Simulation summary

| Crystal | Space group | System | Theory | Remark | Result |
|---|---|---|---|---|---|
| Rb2BaSn2Se4 | C2/m | - | HSE06 hybrid DFT | - | theoretical minimum direct band gap 1.261 eV |
| Ge1 Sn1 | Pmma, No. 51 | - | PET-MAD-S 1.6 (machine-learned potential) | - | θD from elastic constants 231.5 K |
| CoNi2Cu3Al6 | Pm | - | HSE06 hybrid DFT | - | magnetic moment per atom 0.08 μB per atom |
| Ag2 Mg1 Sn1 | P4/mmm, No. 123 | - | HSE06 hybrid DFT | without LO-TO splitting | highest Γ-point phonon frequency 218 1/cm |
| Ba1 Ga2 Ge1 O6 | R3, No. 146 | R3 atomic arrangement with 67% mixed pairs | HSE06 hybrid DFT | - | theoretical energy gap 5.06 eV |
| Se1 Sn2 Te2 | Cmc2_1, No. 36 | ε_[100] = -1.5%, uniaxial | DFT (PBEsol) | - | first-shell Se bond distance (max.) 3.011 Å; average transverse strain 0.583 % |
| As1 Ba1 Pb1 | P2_1/m, No. 11 | - | LAK | doubtful: it includes the strain energy of another functional's geometry | E_form -0.66 eV per atom |
| germanium(II) iodide (GeI2) | P6_3mc, No. 186 | - | rev-vdW-DF2 | - | effective mass of electrons 0.28 m_0 |